an O vacancy near the interface of a HfO2 and SiO2 bilayer on Si(001), HfO2 outermost (d = 0.1 Å from interface 1 (upper Si(001)/a-SiO2 interface) into amorphous SiO2) was studied in HISS (remark: one site in one model; one charge is only metastable; the same calculation in HSE06 missed its lab check), where its defect level (0/-1) above E_V of silicon equals 3.49 eV, its defect level (0/-2) above E_V of silicon equals 2.69 eV and its defect level (-1/-2) above E_V of silicon equals 1.89 eV.
Within r²SCAN, a vacant Si site near the boundary between Si4O5N2 and a Si(001) substrate (Δz = 3.4 Å into Si from interface 1, site with coordination 4 (all Si)) (remark: one site in one model; one charge is only metastable; a nearby site is lower; a lower state of another sort isn't counted; not converged with the cell's size; the same calculation in HSE06 missed its lab check) is found to have a defect level (-1/-2) above E_V of silicon of 0.82 eV.